First-principles data

[PBEsol] CuZnRhO₄ (space group Imma, No. 74), neutral point defect Zn_Rh, supercell size: 28 atoms, reference: pure elements (remark: doubtful: two programs disagree under PBEsol): E_f = -0.16 eV
[r2SCAN+D3(BJ)] Zr₆RuIn (space group R3̄, No. 148), neutral point defect V_In, supercell size: 32 atoms, reference: pure elements (remark: doubtful: it includes the strain energy of another functional's geometry): E_f = 3.90 eV
[MACE-MPA-0 (machine-learned potential)] TiNi₄Au (space group F4̄3m, No. 216), neutral point defect V_Ni, supercell size: 24 atoms, reference: pure elements: E_f = 1.21 eV
[PBEsol+D3] Cd₂SnZn₂Te₅ (space group Cm, No. 8), neutral point defect Zn_Cd, supercell size: 30 atoms, reference: pure elements (remark: doubtful: it includes the strain energy of another functional's geometry): E_f = 0.28 eV
[BEEF-vdW] Y₂AgCu₄Ga₃ (space group P4̄m2, No. 115), neutral point defect V_Ga (5-fold site), supercell size: 30 atoms, reference: pure elements (remark: doubtful: it includes the strain energy of another functional's geometry): E_f = 0.50 eV
[PBEsol] PbC₂N₂S₂ (space group C2/c, No. 15), neutral point defect V_N, supercell size: 28 atoms, reference: pure elements: E_f = 2.86 eV
[LDA] Sn₂Si₆C₅Ge₃ (space group Pm, No. 6), neutral point defect Ge_Sn (next to 2 C), supercell size: 32 atoms, reference: pure elements (remark: doubtful: it includes the strain energy of another functional's geometry): E_f = -1.00 eV
[PBEsol] Ca₂RuNiGe₂ (space group P4̄m2, No. 115), neutral point defect Ge_Ru, supercell size: 24 atoms, reference: pure elements: E_f = 0.43 eV
[r2SCAN+rVV10] Zr3S2Se4, neutral Zr vacancy (next to 4 S and 2 Se) in a sheet, 27-atom cell, from the pure elements: E_f = 7.30 eV
[HSE06] Zn₅SSe₃Te (space group Cm, No. 8), neutral point defect Teᵢ, supercell size: 30 atoms, reference: pure elements (remark: doubtful: it includes the strain energy of another functional's geometry): E_f = 3.04 eV
[SevenNet-0 (machine-learned potential)] Ca₂PdCuAl₄ (space group Amm2, No. 38), neutral point defect V_Al (12-fold site), supercell size: 32 atoms, reference: pure elements: E_f = 1.37 eV
[MACE-MPA-0 (machine-learned potential)] CdSn₅Se₆ (space group C2/m, No. 12), neutral point defect Sn_Se (site 2 of 2), supercell size: 36 atoms, reference: pure elements: E_f = 1.41 eV
[PBEsol] K₃Mn₂O₈ (space group R3̄m, No. 166), neutral point defect V_K (6-fold site), supercell size: 26 atoms, reference: pure elements: E_f = 3.65 eV
[HSE06] In₂AlBSb₄ (space group P1, No. 1), neutral point defect In_Al, supercell size: 32 atoms, reference: pure elements (remark: doubtful: it includes the strain energy of another functional's geometry): E_f = -0.01 eV
[r2SCAN] YNiCuSi₂ (space group I4̄m2, No. 119), neutral point defect Cuᵢ, supercell size: 25 atoms, reference: pure elements: E_f = 2.93 eV
[MACE-MPA-0 (machine-learned potential)] Mo₂V₂S₇Se (space group P3m1, No. 156), neutral point defect Vac_Mo (site 2 of 2), supercell size: 36 atoms, reference: pure elements (remark: doubtful: it includes the strain energy of another functional's geometry): E_f = 5.47 eV
[LDA] Ni₂Zn₃Sn₂ (space group P6₃/mmc, No. 194), neutral point defect V_Zn (9-fold site), supercell size: 42 atoms, reference: pure elements (remark: doubtful: it includes the strain energy of another functional's geometry): E_f = 1.40 eV
[vdW-DF3-opt2] Sc₃ZrSb₂ (space group P4̄m2, No. 115), neutral point defect Zr_Sc (5-fold site), supercell size: 24 atoms, reference: pure elements (remark: doubtful: it includes the strain energy of another functional's geometry): E_f = 0.49 eV
[PBEsol] SrMg₆Au₄ (space group P6̄m2, No. 187), neutral point defect Oᵢ, supercell size: 33 atoms, reference: pure elements: E_f = -3.20 eV
[HSE06] Y₅Sc₃ (space group P4mm, No. 99), neutral point defect V_Sc (next to 6 Sc and 6 Y), Sc-rich environment, 32 atoms per supercell (remark: doubtful: it includes the strain energy of another functional's geometry): E_f = 1.28 eV
[MACE-MPA-0 (machine-learned potential)] Ba₂GaAl₄Si₃ (space group P4̄m2, No. 115), neutral point defect Ga_Si (4-fold site), supercell size: 40 atoms, reference: pure elements: E_f = -0.45 eV
[MS-B86bl] Zr₃Co₄Ge₂Si₂ (space group Immm, No. 71), neutral point defect V_Zr (12-fold site), supercell size: 33 atoms, reference: pure elements (remark: doubtful: it includes the strain energy of another functional's geometry): E_f = 4.68 eV
[r2SCAN+D3(BJ)] NbMo₃C₂N₂ (space group P6̄m2, No. 187), neutral point defect V_Mo (next to 3 C and 3 N), supercell size: 32 atoms, reference: pure elements: E_f = 3.89 eV
[PBEsol] YPdAuIn (space group F4̄3m, No. 216), neutral point defect V_Pd, supercell size: 32 atoms, reference: pure elements: E_f = 0.95 eV